[hybrid DFT (HSE06)] Co4CuSe8 (F-43m), (001) slab, 14.6 Å film: density of states N(E) averaged over approximately E_F ± 0.2 eV = 0.307 states/eV per atom
[BLYP] SrAg2GaSn (Imm2), (010) surface, 9.0 Å film: workfunction = 2.91 eV
[r2SCAN+D3(BJ)] phosphorus (P) (Amm2), neutral vacancy (V_P) (site 3 of 4), 24-atom cell: calculated width of the largest electronic gap close to E_F = 0.536 eV, calculated gap between the highest occupied and lowest unoccupied levels = 0.188 eV [lab value: undoped P (black phosphorus, Cmce): band gap = 0.3 eV (bulk)]
[vdW-DF2] Cd4ZnHgSe5Te (Cm) (remark: doubtful: it includes the strain energy of another functional's geometry): energy relative to the composition-weighted average of Cd4Zn2Se5Te and Cd4Hg2Se5Te in their Cm forms = 5.093 meV/atom
[MACE-MPA-0 (machine-learned potential)] HfZr3Ti4Al6 (Imm2): Voigt–Reuss–Hill shear modulus = 43.87 GPa, VRH Young's modulus = 114.8 GPa, highest zone-center phonon frequency of the computed cell = 325.1 1/cm, energy relative to the composition-weighted average of Hf2Ti2Al3 and Zr2Ti2Al3 in their P6/mmm forms = 0.466 meV/atom, Poisson's ratio from the Hill-averaged bulk and shear moduli = 0.308, polycrystalline longitudinal elastic wave velocity v_l = 5.479 km/s
[SOGGA] ScZn3InO6 (R3m), neutral missing zinc atom (V_Zn) (site 3 of 3), 33-atom cell (remark: doubtful): net spin magnetization integrated over the cell = 0.193 Bohr magnetons, maximum site-projected spin moment = 0.146 Bohr magnetons
[PET-OMat-S (machine-learned potential)] In4Al3AsSb6 (P1), neutral missing antimony atom (V_Sb) (site 2 of 6), 28-atom cell, from the pure elements: energy of formation = 2.46 eV
[hybrid DFT (HSE06)] Al5P3As2 (C2), (100) slab, 4.4 Å film: workfunction = 4.81 eV
[AM05] Sc3Pd2In3 (P-62m), neutral missing palladium atom (V_Pd), 24-atom cell: density of states N(E) averaged over approximately E_F ± 0.4 eV = 0.664 states/eV per atom
[hybrid DFT (HSE06)] HgZn3SeTe3 (R3m), aluminum replacing mercury (Al_Hg) (site 2 of 2), 16.7% Al: calculated width of the largest electronic gap close to E_F = 0.851 eV, calculated gap between the highest occupied and lowest unoccupied levels = 0.000 eV
[vdW-DF2] K2Na2PdPtAs4 (C2/m): volume per atom = 26.9 A^3/atom
[DFT-PBEsol] T′-La2CuO4 (I4/mmm), As substituting for O (6-fold site), 1 in 20: substitution energy E_sub = 4.49 eV